DFT results

Calculations on a silicon interstitial (Siᵢ) in BaSiN₂ in Cmce with HSE06 (remark: further charges may be stable) yield a (4+/3+) thermodynamic transition level above the valence band edge of 0.44 eV, a (4+/3+) thermodynamic transition level below the conduction band edge of 3.69 eV, a (3+/2+) thermodynamic transition level above the valence band edge of 0.81 eV, a (3+/2+) thermodynamic transition level below the conduction band edge of 3.31 eV, a (2+/+) thermodynamic transition level above the valence band edge of 1.41 eV and a (2+/+) thermodynamic transition level below the conduction band edge of 2.71 eV.
With r2SCAN with HSE06 band edges, we obtain for a gallium dopant on a titanium site (GaTi) in TiO₂-B (site multiplicity 4, Wyckoff letter i, coordinates 0.19, 0, 0.78) (remark: further charges may be stable) an acceptor ionization energy (0/-) of 1.09 eV and a (0/-) thermodynamic transition level below the conduction band edge of 3.29 eV.
With HSE06, we obtain for an oxygen dopant on a phosphorus site (OP) in SrCa₂P₂ in P3̄m1 a (+/0) thermodynamic transition level above the valence band edge of 1.89 eV and a donor ionization energy (+/0) of 0.43 eV.
Calculations on a nitrogen dopant on a sulfur site (NS) in AgAlP₂S₆ in Fdd2 (crystallographic site 16b, atomic coordinates (0.02, 0.24, 0.5)) with DD-RSH-CAM yield a (+/-) thermodynamic transition level above the valence band edge of 0.91 eV and a (+/-) thermodynamic transition level below the conduction band edge of 2.99 eV.
With r²SCAN, we obtain for C on O's site next to Sr on Hf's site in monoclinic HfO2 in P21/c (remark: the host may rearrange around C_O–Sr_Hf(+1)) a (2+/+) thermodynamic transition level above the valence band edge of 2.46 eV and a (+/-) thermodynamic transition level above the valence band edge of 2.47 eV.
With r2SCAN with HSE06 band edges, we obtain for a fluorine dopant on a selenium site (FSe) in Zr₂N₂Se in P6₃/mmc a (+/0) thermodynamic transition level above the valence band edge of 1.14 eV and a donor ionization energy (+/0) of 0.01 eV.
With HSE06, we obtain for C on O's site next to N on O's site in monoclinic ZrO2 in P21/c (remark: a level of C_O–N_O may be missing) a (5+/3+) thermodynamic transition level above the valence band edge of 2.50 eV, a (5+/3+) thermodynamic transition level below the conduction band edge of 2.71 eV, a (3+/2+) thermodynamic transition level above the valence band edge of 2.98 eV, a (3+/2+) thermodynamic transition level below the conduction band edge of 2.23 eV, a (2+/+) thermodynamic transition level above the valence band edge of 3.20 eV and a (2+/+) thermodynamic transition level below the conduction band edge of 2.01 eV.
With HSE06, we obtain for a lanthanum vacancy (VLa) in SrLaMgTaO₆ in Pc (remark: further charges may be stable) a (3+/2+) thermodynamic transition level above the valence band edge of 0.53 eV, a (3+/2+) thermodynamic transition level below the conduction band edge of 5.27 eV, a (2+/+) thermodynamic transition level above the valence band edge of 0.80 eV, a (2+/+) thermodynamic transition level below the conduction band edge of 5.00 eV, a (+/3-) thermodynamic transition level above the valence band edge of 1.30 eV and a (+/3-) thermodynamic transition level below the conduction band edge of 4.50 eV.
With r2SCAN with HSE06 band edges, we obtain for Te on Zn's site in Zn8TeSe7 in F-43m (site 16e at 0.62 0.62 0.62) (remark: further charges may be stable) a (2+/+) thermodynamic transition level above the valence band edge of 0.21 eV, a (2+/+) thermodynamic transition level below the conduction band edge of 1.91 eV, a (+/0) thermodynamic transition level above the valence band edge of 0.65 eV, a donor ionization energy (+/0) of 1.47 eV, an acceptor ionization energy (0/-) of 1.79 eV and a (0/-) thermodynamic transition level below the conduction band edge of 0.33 eV.
Calculations on F on S's site in ScPSe3S in P-1 with HSE06 yield a (+/0) thermodynamic transition level above the valence band edge of 0.75 eV, a donor ionization energy (+/0) of 1.25 eV, an acceptor ionization energy (0/-) of 1.02 eV and a (0/-) thermodynamic transition level below the conduction band edge of 0.99 eV.
With r2SCAN with HSE06 band edges, we obtain for interstitial O in GeSi2O6 in C2/c a (+/0) thermodynamic transition level above the valence band edge of 1.24 eV, a donor ionization energy (+/0) of 5.39 eV, an acceptor ionization energy (0/-) of 3.75 eV, a (0/-) thermodynamic transition level below the conduction band edge of 2.88 eV, a (-/2-) thermodynamic transition level above the valence band edge of 4.30 eV and a (-/2-) thermodynamic transition level below the conduction band edge of 2.33 eV.
Calculations on a titanium–vacancy defect pair (TiMo–VMo) in 2H-MoS₂ with r²SCAN yield a (-/2-) thermodynamic transition level above the valence band edge of 0.36 eV.
Calculations on Ni on Sb's site in LaSb3O9 in Cmcm (site 8f at 0 0.38 0.59) with HSE06 yield an acceptor ionization energy (0/-) of 1.12 eV, a (0/-) thermodynamic transition level below the conduction band edge of 2.39 eV, a (-/2-) thermodynamic transition level above the valence band edge of 1.95 eV, a (-/2-) thermodynamic transition level below the conduction band edge of 1.56 eV, a (2-/3-) thermodynamic transition level above the valence band edge of 2.79 eV and a (2-/3-) thermodynamic transition level below the conduction band edge of 0.72 eV.
Calculations on Li on Zn's site in ZnGa2SiAs4 in I-42m with HSE06 yield an acceptor ionization energy (0/-) of 0.02 eV and a (0/-) thermodynamic transition level below the conduction band edge of 1.66 eV.
With r2SCAN+rVV10 with HSE06 band edges, we obtain for Br on Se's site in Si2Se in Cmcm a (+/0) thermodynamic transition level above the valence band edge of 0.32 eV and a donor ionization energy (+/0) of 0.18 eV.
Calculations on interstitial Te in sulvanite-type Cu3VTe4 in P-43m with r2SCAN+rVV10 with HSE06 band edges (remark: further charges may be stable) yield a (2+/+) thermodynamic transition level above the valence band edge of 0.29 eV, a (2+/+) thermodynamic transition level below the conduction band edge of 0.80 eV, a (+/-) thermodynamic transition level above the valence band edge of 0.58 eV and a (+/-) thermodynamic transition level below the conduction band edge of 0.52 eV.
Calculations on a molybdenum interstitial (Moᵢ) in Pr₂MoB₂O₉ in P1̄ with r2SCAN with HSE06 band edges (remark: further charges may be stable; 4f levels left out) yield a (-/2-) thermodynamic transition level above the valence band edge of 4.51 eV and a (-/2-) thermodynamic transition level below the conduction band edge of 0.22 eV.
Calculations on an aluminum dopant on a germanium site (AlGe) in CdZnGe₂P₄ in I4̄ (Wyckoff position 2d (0, 0.5, 0.75)) with HSE06 yield an acceptor ionization energy (0/-) of 0.03 eV and a (0/-) thermodynamic transition level below the conduction band edge of 1.82 eV.
Calculations on a manganese dopant on a zirconium site (MnZr) in 1T-ZrSe₂ with r2SCAN+rVV10 with HSE06 band edges yield an acceptor ionization energy (0/-) of 0.49 eV and a (0/-) thermodynamic transition level below the conduction band edge of 0.47 eV.
With HSE06, we obtain for an interstitial hydrogen atom (Hᵢ) in Pb₅Ti₅O₁₄ in P1 (remark: further charges may be stable) a (+/0) thermodynamic transition level above the valence band edge of 1.11 eV and a donor ionization energy (+/0) of 0.27 eV.
With DD-RSH-CAM, we obtain for a silicon dopant on a gallium site (SiGa) in Ag₂GaAlO₄ in P3̄m1 a (+/0) thermodynamic transition level above the valence band edge of 3.02 eV and a donor ionization energy (+/0) of 0.06 eV.
Calculations on a titanium interstitial (Tiᵢ) in monoclinic Bi₄Ti₃O₁₂ with r2SCAN with HSE06 band edges (remark: further charges may be stable) yield a (4+/3+) thermodynamic transition level above the valence band edge of 2.90 eV, a (4+/3+) thermodynamic transition level below the conduction band edge of 0.93 eV, a (3+/2+) thermodynamic transition level above the valence band edge of 2.93 eV and a (3+/2+) thermodynamic transition level below the conduction band edge of 0.90 eV.
Calculations on tungsten on the strontium site (WSr) in Ba₂SrWO₆ in R3̄ with HSE06 yield a (5+/4+) thermodynamic transition level above the valence band edge of 0.19 eV and a (5+/4+) thermodynamic transition level below the conduction band edge of 4.25 eV.
Calculations on a silver vacancy (VAg) in MgAgSb in I4̄c2 (Wyckoff position 4a (0, 0, 0.25)) with HSE06 yield an acceptor ionization energy (0/-) of 0.00 eV and a (0/-) thermodynamic transition level below the conduction band edge of 0.30 eV.
With DD-RSH-CAM, we obtain for an oxygen vacancy (VO) in ilmenite-type LiNbO₃ (remark: further charges may be stable) a (2+/0) thermodynamic transition level above the valence band edge of 4.92 eV, a (2+/0) thermodynamic transition level below the conduction band edge of 1.92 eV, an acceptor ionization energy (0/-) of 5.59 eV, a (0/-) thermodynamic transition level below the conduction band edge of 1.25 eV, a (-/2-) thermodynamic transition level above the valence band edge of 5.71 eV and a (-/2-) thermodynamic transition level below the conduction band edge of 1.13 eV.
With HSE06, we obtain for a nitrogen dopant on an oxygen site (NO) in ordered In₁.₅Al₀.₅O₃ in R3̄ (18f lattice site located at 0.02, 0.2, 0.4) (remark: further charges may be stable) a (3+/0) thermodynamic transition level above the valence band edge of 1.24 eV, a (3+/0) thermodynamic transition level below the conduction band edge of 2.09 eV, an acceptor ionization energy (0/-) of 1.98 eV and a (0/-) thermodynamic transition level below the conduction band edge of 1.35 eV.
Calculations on a fluorine dopant on a selenium site (FSe) in CuBSeS in Cc with HSE06 yield a (+/0) thermodynamic transition level above the valence band edge of 1.36 eV, a donor ionization energy (+/0) of 1.02 eV, an acceptor ionization energy (0/-) of 1.67 eV and a (0/-) thermodynamic transition level below the conduction band edge of 0.70 eV.
With HSE06, we obtain for an oxygen dopant on an arsenic site (OAs) in MgSnAsP in I2₁2₁2₁ a (+/0) thermodynamic transition level above the valence band edge of 0.61 eV, a donor ionization energy (+/0) of 1.11 eV, an acceptor ionization energy (0/-) of 0.93 eV and a (0/-) thermodynamic transition level below the conduction band edge of 0.78 eV.
With r2SCAN with HSE06 band edges, we obtain for a phosphorus vacancy (VP) in Ca₅P₈ in C2/m (site multiplicity 4, Wyckoff letter i, coordinates 0.45, 0, 0.34) a (+/0) thermodynamic transition level above the valence band edge of 1.85 eV and a donor ionization energy (+/0) of 0.03 eV.
With r2SCAN with HSE06 band edges, we obtain for Zr on Mg's site in Mg6ZrO8 in Fm-3m (remark: The perfect crystal gains by a distortion that a defect or a carrier set off in another calculation, so it is probably unstable at 0 K, and these numbers are for the undistorted form) a (2+/+) thermodynamic transition level above the valence band edge of 4.51 eV, a (2+/+) thermodynamic transition level below the conduction band edge of 1.71 eV, a (+/0) thermodynamic transition level above the valence band edge of 4.92 eV, a donor ionization energy (+/0) of 1.30 eV, an acceptor ionization energy (0/-) of 5.41 eV and a (0/-) thermodynamic transition level below the conduction band edge of 0.80 eV.
Calculations on O on S's site in SnS2 in R-3m (site 6c at 0 0 0.14) with HSE06 (remark: further charges may be stable) yield a (2+/0) thermodynamic transition level above the valence band edge of 0.04 eV and a (2+/0) thermodynamic transition level below the conduction band edge of 2.22 eV.
Calculations on a germanium–tellurium defect pair (GeSi–TeSi) in diamond cubic Si with HSE06 yield a (2+/+) thermodynamic transition level above the valence band edge of 0.76 eV, a (2+/+) thermodynamic transition level below the conduction band edge of 0.39 eV, a (+/0) thermodynamic transition level above the valence band edge of 1.02 eV and a donor ionization energy (+/0) of 0.13 eV.